Simulation summary

According to a mean-field microkinetic model on r2SCAN+rVV10//rev-vdW-DF2 (worse than guessing on published processes), thermal ALD of Ir on Ir(111) from Ir(CH2CHCH2)(CO)3, then O2, then CH3OH (doses: 10 Pa for 2 s then 100 Pa for 10 s then 100 Pa for 10 s, with 5 s purges) (remark: this model missed its lab check; the model has no sink for the precursor's carbon, so any that stays limits growth; self-limited growth, with solid C favoured; not yet steady) has a net Ir GPC at 100 °C of 0.83 atoms/nm².